Simulation summary

Within HSE, the (110) surface of NiAu2 (I4/mmm) (4.0 Å film) (remark: doubtful) is found to have an electron work function of 4.99 eV. Within GGA-PBEsol, a (110)-oriented film of Co2 Mg1 Nb1 (approximately 11 Å thick) is found to have an electron work function of 4.31 eV. The (001) surface of NiAl3 (Pnma) (12.0 Å film) was studied in GGA-PBEsol, where its electron work function equals 4.21 eV. The (001) facet of B3 Fe1 Mn1 (Cmcm, #63) (d$_{slab}$ = 8.8 Å) was studied in r²SCAN, where its electron work function equals 5.18 eV.